| Crystal | Symmetry | Method | Result |
|---|---|---|---|
| NiRhO2 | R-3m, #166 | r²SCAN+U | mean Bader basin volume V_Bader of Ni 7.6 Å^3; mean Bader basin volume V_Bader of Rh 15.7 Å^3; mean Bader basin volume V_Bader of O 9.8 Å^3 |
| SrZnF4 | P21/c, #14 | r2SCAN | mean Bader basin volume V_Bader of Sr 16.7 Å^3; mean Bader basin volume V_Bader of Zn 8.7 Å^3; mean Bader basin volume V_Bader of F 14.4 Å^3 |